crystal; symmetry; system; method; result
Nb2SbO7F; Cmmm; ε_biax = +3% in the (001) plane; hybrid DFT (HSE06); theoretical band gap 2.70 eV
C6H8N2O2; P21/c; -1.2% biaxial strain in the (001) plane; RS-DDH; theoretical lowest direct bandgap 4.552 eV
Ag2PdY3; P4/mmm; at the lattice parameters of Y3PdZn2; MS-PBEl; N(E) within ~0.2 eV of EF 0.672 states/eV per atom
NaAuC2; P4/mmm; -1% biaxial strain in the (001) plane; DFT (r2SCAN); cell volume per atom 17.7 Å3/atom
Cu2SrS2; P-3m1; -; MS0; heat of formation -0.93 eV atom⁻¹
PbH3Cl; Cmc21; at 1 GPa; rev-vdW-DF2; electron band mass 0.35 m0
Al5InAs4Sb2; P3m1; -; DFT (PBEsol); "Hill shear modulus 29.00 GPa; Young's modulus (Voigt–Reuss–Hill average) 75.00 GPa; C11 99.84 GPa; C12 43.21 GPa; C13 33.57 GPa; C33 123.5 GPa"
RhNiCo2W2; C2; -; DFT (LDA); N(E) within ~0.2 eV of EF 1.063 states/eV per atom
C16H24B2P2; P-1; external pressure of 1 GPa; HISS; electron band mass 2.07 m0
Al4Pd5Hf; P4/mmm; -; vdW-DF3-opt2; N(E) within ~0.2 eV of EF 0.495 states/eV per atom
Ca2GeS4; P21/m; -; revPBE0; theoretical lowest direct bandgap 4.180 eV
ZnBa2F6; I4/mmm; -; hybrid DFT (HSE06); "lattice parameter along the a axis 4.137 angstrom; unit cell dimension c 16.21 angstrom; ρ_calc 5.435 g/cc; avg. NN distance rNN 2.270 angstrom"